Calculated properties

orthorhombic Hg2SbBr [Pmma, No. 51] by r²SCAN+rVV10 => formation energy -0.22 eV/atom
rhombohedral Ba3Fe(BO3)3 [R-3, No. 148] by r²SCAN+U => formation energy -2.86 eV/atom
monoclinic K5TlF6 [C2/m, No. 12] by r²SCAN => formation energy -2.75 eV/atom
TiV3Pd12 [P4/mmm] by r²SCAN => formation energy -0.37 eV/atom
orthorhombic ScZr3 [Pmmn, No. 59] by r²SCAN => formation energy -0.01 eV/atom
monoclinic NiTeI2 [P21/m, No. 11] by r²SCAN+U+rVV10 => formation energy -0.07 eV/atom
Zr4Fe2Ga5 [P2/m] by r²SCAN => formation energy -0.40 eV/atom
trigonal magnesium thiochromite [P-3m1, No. 164] by r²SCAN+rVV10 => formation energy -1.16 eV/atom